Calculated properties

According to SCAN, ordered Cd0.2Mg0.8O in I-4m2, No. 119 (-2.4% biaxial strain in the (001) plane, other dimensions held) (remark: doubtful) has a hole effective mass (harmonic mean over directions) of 1.641 m_0.

According to PBE+D3(BJ), WMoS2Se2 in P-6m2, No. 187 (-0.5% biaxial strain in the (0001) plane) has a softest optical mode frequency at q = 0 (negative if unstable) of 30.41 cm^-1.

At the GGA-PBEsol level, WReO6 in P4/mmm, No. 123 shows an electronic density of states near the Fermi level (within about 0.4 eV) of 0.164 states/eV per atom.

At the MACE-MPA-0 (machine-learned potential) level, Sc2GaAl3N6 in Cm, No. 8 (+1% uniaxial strain along [100]) shows a mean atomic volume of 9.9 A^3/atom.

According to BLYP, CuAsF4 in Cmmm, No. 65 (at 8 GPa) has an electronic density of states near the Fermi level (within about 0.2 eV) of 0.481 states/eV per atom and a largest on-site spin moment of 0.000 μ_B.

At the PET-OMAD-S (machine-learned potential) level, Pb2AsTaO6 in Amm2, No. 38 (-2% uniaxial strain along [001]) shows a mean atomic volume of 14.3 A^3/atom.

At the mBJ level, Hf3Si3N8 in P-6, No. 174 (remark: doubtful) shows a hole effective mass (harmonic mean over directions) of 3.572 m_0.

According to PBE+D3(BJ), W2Mo2Se7Te in P3m1, No. 156 has a me* of 0.53 m_0.

According to GGA-PBE, L11 CuPt in R-3m, No. 166 (on the lattice of NiPt) has an electronic density of states near the Fermi level (within about 0.2 eV) of 0.423 states/eV per atom and a mean Fermi velocity ⟨vF⟩ of 7.363 10⁵ m/s.

At the DFT-LDA level, SnGe6C in P3m1, No. 156 shows an electronic density of states near the Fermi level (within about 0.2 eV) of 0.061 states/eV per atom.

According to PBE+D3, MgCdZn2Te4 in Pm, No. 6 (-0.75% biaxial strain in the (001) plane) has a me* of 0.10 m_0.

According to PBE+D3(BJ), GaAlO3 in R-3, No. 148 (remark: doubtful: it includes the strain energy of another functional's geometry) has a ΔHf of -2.46 eV/atom.

At the r²SCAN level, PtTe in P6_3mc, No. 186 shows an electronic density of states near the Fermi level (within about 0.2 eV) of 0.741 states/eV per atom and a mean Fermi velocity ⟨vF⟩ of 5.959 10⁵ m/s.

According to GGA-PBE, Cu2ZnSnSe4 in I-42m, No. 121 (+1.2% biaxial strain in the (001) plane) has an E_strained − E_unstrained of 1.335 meV atom⁻¹ and a mean in-plane stress σ∥ (positive = tensile) of 0.756 GPa.

At the PBEsol+D3 level, tetragonal Zn3P2 (+1.6% uniaxial strain along [100]) shows a calculated Eg of 0.33 eV. In experiments on unstrained Zn3P2 (P42/nmc), the band gap is 1.5 eV (300 K, direct).

According to r²SCAN+rVV10, cubic ZnZrF6 has a Voigt-Reuss-Hill Poisson ratio ν_VRH of 0.337, a vL (polycrystal) of 6.303 km/s, a shear sound speed (polycrystalline) of 3.123 km/s and an elastic Debye temperature θD of 412.4 K.